DFT results

crystal & space group & case & theory & remark & result \\
\hline
EuFCl & P4/nmm, No. 129 & - & HSE & - & largest spin moment on one atom 6.726 μB \\
VNi$_{3}$ & P6$_{3}$/mmc, No. 194 & - & GGA-PBEsol & - & elastic constant C33 439.6 GPa; elastic constant C44 75.95 GPa; Poisson's ratio (Hill average) 0.307; longitudinal speed of sound in a polycrystal 6.633 km/s; transverse speed of sound in a polycrystal 3.498 km/s; elastic Debye temperature 527.1 K \\
SrMnSb$_{2}$ & P4/nmm, No. 129 & cadmium incorporated on the antimony sublattice (CdSb) (8-fold site), 1 in 16 & PET-OMat-S (machine-learned potential) & not the ground state & substitution energy 0.53 eV \\
tetragonal AgTaO$_{3}$(101) surface & - & 8.0 Å film & GGA-PBEsol & - & calculated band gap 2.10 eV \\